| compound | system | method | remark | initial-state chemical shift of the O 1s binding energy from its mean in the defect-free film [eV] | initial-state chemical shift of the O 1s XPS binding energy from the same atom's defect-free value [eV] |
|---|---|---|---|---|---|
| amorphous InGaZnO4 of low density (4.75 g/cm³) | O atom (bonded to 2 Ga and 1 Zn; 3.52 Å from the defect) at an O vacancy (charge +2; the missing O was bonded to 1 In, 1 Ga and 1 Zn; nearest metals Zn at 1.9 Å, In at 2.2 Å, Ga at 2.5 Å, Ga at 3.2 Å and Ga at 3.3 Å) | r²SCAN | not checked against measurements; a learned potential made the glass; without the cell's charged background, about 0.2 eV higher per unit of positive charge; with the core hole its sign may differ | 0.11 | 0.61 |